First-principles data

Zr2TiIr2 in Immm / r2SCAN meta-GGA / states at Fermi level with spin-orbit coupling: 0.98 per eV per atom / cohesive energy with spin-orbit coupling: 6.55 eV/atom